formula  system  functional  remark  result
interfacial Mo in the Ir(111)/Si3N4(0001) coincidence interface (beta polymorph of Si3N4)  1 solute per 1.60 nm², 25:3 surface unit cell match, twist angle 30°, Si3N4 strain 3.2% and 3.2%  r2SCAN  not checked against measurements; an idealized interface, with no sites tried inside the Si3N4; the fracture surfaces are metastable; includes a transfer of charge that parted faces wouldn't have  surface segregation energy, substitutional solute in bulk Ir to the Si3N4 fracture surface, negative if bound 2.33 eV
Zr at the coincidence interface of Ir(111) with Si-terminated 3C-SiC(111)  one solute atom per 0.77 nm², matched at 4:3 surface cells, rotated by 30°, SiC strained by 1.9% and 1.9%  r2SCAN  not checked against measurements; an idealized interface, with no sites tried inside the SiC; the conductor would break within itself first  ΔE_seg^s, bulk Ir substitutional site → Ir fracture surface (negative if segregation is favored) -0.58 eV
Nb at the Ir/TiN coincidence phase boundary with (111) planes facing each other and Ti-terminated TiN  1 solute per 1.02 nm², 16:13 surface unit cell match, twist angle 13.9°, TiN strain 0.8% and 0.8%  r2SCAN  not checked against measurements; an idealized interface, with no sites tried inside the TiN; the conductor would break within itself first  ΔE_seg^s, bulk Ir substitutional site → Ir fracture surface (negative if segregation is favored) -0.29 eV